SnGe3 in P63mc, +3% uniaxial strain along [0001] by DFT-LDA => V/N 25.8 Å^3/atom
LaZnTl in P63/mmc by GGA-PBEsol => V/N 25.1 Å^3/atom
AlInO3 in R3m, no. 160 by GGA-PBEsol => V/N 11.1 Å^3/atom
InO6Pb2Sr in Fm-3m, no. 225 by GGA-PBEsol => V/N 15.9 Å^3/atom